Calculated properties

monoclinic InCr(BF4)2 (C2/m) by r2SCAN+U => closest B–F contact distance 1.38 angstrom, closest Cr–F contact distance 2.20 angstrom, closest In–F contact distance 2.62 angstrom
monoclinic Ca6Au2Sn7 (C2/m) by DFT (r2SCAN) => 5d orbital population per Au atom (occupied states) 9.7, occupied Au 5d band centre relative to EF -5.06 eV, 5s orbital population per Sn atom (occupied states) 1.6, occupied Sn 5s band centre relative to EF -7.26 eV, 5p orbital population per Sn atom (occupied states) 3.4, occupied Sn 5p band centre relative to EF -2.27 eV
CaCuF6 (P-1) by DFT (r2SCAN) => 44 component of the elastic stiffness tensor in Voigt notation 50.0 GPa, 55 component of the elastic stiffness tensor in Voigt notation 21.3 GPa, 66 component of the elastic stiffness tensor in Voigt notation 8.7 GPa, 14 component of the elastic stiffness tensor in Voigt notation 12.4 GPa, 15 component of the elastic stiffness tensor in Voigt notation 24.2 GPa, 16 component of the elastic stiffness tensor in Voigt notation 17.3 GPa
InTa7O19 (P-6c2) by DFT (r2SCAN) => Pugh's ratio B/G 4.41, longitudinal wave speed cL 5.65 km s⁻¹, shear-wave speed cs 2.36 km s⁻¹, average sound velocity 2.67 km s⁻¹, Debye characteristic temperature 344 K, minimum lattice contribution to the thermal conductivity 1.1 W/(m K)
rhombohedral Ag2MgMnCl6 (R3) by r2SCAN+U => E_f -1.36 eV/atom
monoclinic NpSe2S (P21/m) by r2SCAN+rVV10 => distance between nearest selenium atoms 2.33 angstrom, closest Np–S contact distance 2.75 angstrom
orthorhombic Ta5Nb (Cmmm) by DFT (r2SCAN) => average Bader volume of Ta 18.3 Å3, average Bader volume of Nb 17.0 Å3
cubic MgZn7 (Fm-3m) by DFT (r2SCAN) => intensity reflection coefficient at 450 nm 82 %, intensity reflection coefficient at 550 nm 88 %, intensity reflection coefficient at 633 nm 92 %, intensity reflection coefficient at 650 nm 93 %
trigonal Rb2MnTeO6 (P-31c) by r2SCAN+U shifted to the HSE06 gap => index of refraction at 589 nm for light polarized perpendicular to the c-axis 2.03, refractive index along the c axis at 589 nm 1.89
orthorhombic WMo15 (Cmmm) by DFT (r2SCAN) => DOS at the Fermi level 0.53 per eV per atom
cubic antiperovskite Ca3GeO (Pm-3m) by r2SCAN+SOC => valence-band spin-orbit splitting ΔSO 0.16 eV, spin-orbit-induced spin splitting in the valence band 0.00 meV, valence-band linear Rashba/Dresselhaus spin-splitting coefficient 0.00 eV Å, conduction band spin-splitting energy 0.00 meV, k-linear conduction-band spin-splitting coefficient 0.00 eV Å
triclinic C20H40Cl2CoN8O6 (P-1) by r2SCAN+rVV10 => magnetic moment per atom 0.04 Bohr magnetons per atom
MgAlSi (P4/nmm) by DFT (r2SCAN) => average partial charge on magnesium by Bader partitioning 1.55 e, average partial charge on aluminum by Bader partitioning 1.49 e, average partial charge on silicon by Bader partitioning -3.04 e
Nb2VFe (P4/mmm) by DFT (r2SCAN) => magnetic moment per atom 0.10 Bohr magnetons per atom
monoclinic Bi5O7I by r2SCAN+rVV10 => hole effective mass along b 0.62 m0, hole mass 3° off the c-axis 10 m0, mh* (3° from a*) 33 m0
Ni2Cu3Al (Cmmm) by DFT (r2SCAN) => bare intraband plasma frequency ħω_p 5.72 eV, minimum unscreened ħω_p over polarizations 4.54 eV, lowest-energy plasmon 11.30 eV, plasmonic quality factor −ε1/ε2 at 633 nm 0.35, fraction of incident sunlight absorbed by an opaque specimen 34 %, T_lum (film thickness 10 nm) 25 %
tetragonal Ba3Mg (P4/mmm) by DFT (r2SCAN) => E_f -0.03 eV/atom
tetragonal TaRu2Zn (P4/mmm) by DFT (r2SCAN) => plasma frequency 4.78 eV, √⟨v_F²⟩ 4.73 ×10⁵ m/s, ρλ 11.3 ×10⁻¹⁶ Ω m², ħω_p,min 4.23 eV, maximum Drude plasma frequency 5.74 eV, electrical resistivity times electron mean free path (ρ·λ) for transport along the best axis 8.95 ×10⁻¹⁶ Ω m²
HgZnS2 (Pmn21) by DFT (r2SCAN) => 5d orbital population per Hg atom (occupied states) 10, normalized first moment of the occupied Hg 5d projected density of states about the VBM -6.43 eV, 3d orbital population per Zn atom (occupied states) 10, normalized first moment of the occupied Zn 3d projected density of states about the VBM -6.44 eV, 3p orbital population per S atom (occupied states) 5.1, normalized first moment of the occupied S 3p projected density of states about the VBM -2.78 eV
CrS6F2 (C2/m) by r2SCAN+rVV10 => atomic volume 18.5 Å3/atom
trigonal LaAlMoO6 (P312) by DFT (r2SCAN) => 4d orbital population per Mo atom (occupied states) 3.3, normalized first moment of the occupied Mo 4d projected density of states about the VBM -4.08 eV, 2p orbital population per O atom (occupied states) 4.9, normalized first moment of the occupied O 2p projected density of states about the VBM -1.97 eV
hexagonal MgAgZn (P-6m2) by DFT (r2SCAN) => E_f -0.12 eV/atom
rhombohedral Na2ScReO6 (R-3) by DFT (r2SCAN) => computed energy band gap 1.98 eV
monoclinic Y6Te2S (C2/m) by r2SCAN+rVV10 => 3p orbital population per S atom (occupied states) 4.5, occupied S 3p band centre relative to EF -5.43 eV